DFT results

Formula  Space group  Case  Functional  Total spin moment ms of the cell [Bohr magnetons]  Largest single-site spin moment (m_max) [Bohr magnetons]  Magnitude of the largest atomic orbital magnetic moment [Bohr magnetons]
SrHfO3 (strontium hafnium oxide)  Cmcm  Ru_Sr (4-fold site), 1 in every 8 substituted  PBEsol+SOC  3.978  3.086  0.375